(20-23)-oriented BCuPt₂ surface in P6₃/mmc by r²SCAN → surface energy 1.4 J/m2